Computed values

crystal  symmetry  case  experiment  functional  remark  result
hexagonal Bi2 Pd1 Y6  P-62m  (10-10)-oriented surface, 21.7 Å thick layer  -  r2SCAN+D3(BJ)-ATM  -  WF 3.05 eV
RuNi2Cu  P-6m2  neutral Ru vacancy, 36-atom cell, from the pure elements  -  PET-OMat-S (machine-learned potential)  -  E<sub>form</sub> 1.23 eV
cubic BaZrO3  Pm-3m  -  band gap 5.3 eV (cubic perovskite)  WC  -  calculated width of the largest electronic gap close to E<sub>F</sub> 3.143 eV; calculated energy gap between occupied and unoccupied states 3.143 eV
tetragonal Lu1 Mn1 Ru1 Si2  I-4m2  -  -  PBEsol  -  isotropic aggregate V<sub>S</sub> 3.080 km s⁻¹; elastic Debye temperature θ<sub>D</sub> 411.2 K
hexagonal Hf1 N6 Zr5  P-6m2  lead-on-zirconium substitution (site 1 of 3), site fraction 1/20  -  r2SCAN  -  a-axis lattice constant 3.193 angstrom; unit-cell edge length c 16.55 angstrom; average bond length at the dopant site (6 nearest neighbors) 2.481 angstrom; relative variation of the volume per atom 1.621 %
monoclinic Bi2 F8 Zn1  C2/m  oxygen-on-fluorine substitution (next to 1 Bi and 1 Zn), site fraction 1/32  -  PBEsol  -  net spin magnetic moment per cell 1 μ_B; largest atomic spin magnetic moment 0.777 μ_B
tetragonal Ag1 Ba2 Cu1 F2 Te2  P-4m2  neutral silver monovacancy, relative to the pure elements, supercell of 32 atoms  -  r2SCAN  -  E<sub>form</sub> 0.22 eV
tetragonal Hf2 Ir1 Mn1  P4/mmm  (1 1 0)-oriented surface, 11.2 Å thick layer  -  HSE06  -  DOS near E<sub>F</sub> (about ±0.2 eV) 0.205 states/eV per atom; near-E<sub>F</sub> spin polarization -6.16 %; largest atomic spin magnetic moment 4.232 μ_B
LaAsS  Pnma  (010) surface, 5.9 Å film  -  r2SCAN+D3(BJ)-ATM  -  WF 4.14 eV
RhPdZnGa  P4mm  (110) surface, 10.7 Å film  -  HSE12  -  calculated E<sub>gap</sub> 0.00 eV
L12 PdCu<sub>3</sub>  Pm-3m  niobium-on-palladium substitution, site fraction 1/8  -  r2SCAN+SOC  doubtful: it includes the strain energy of another functional's geometry  substitutional energy 1.48 eV
orthorhombic Fe4 Mn3  Fmm2  -  -  MEAM (force field)  -  Hill-averaged shear modulus G<sub>H</sub> 67.55 GPa; Young's modulus (Voigt–Reuss–Hill average) 177.3 GPa; VRH Poisson's ratio 0.312